First-principles data

When a 2D form of In4SSe3 (Pm) (1L) is calculated with LDA (remark: doubtful: it includes the strain energy of another functional's geometry), the energy of formation is -0.5 eV per atom.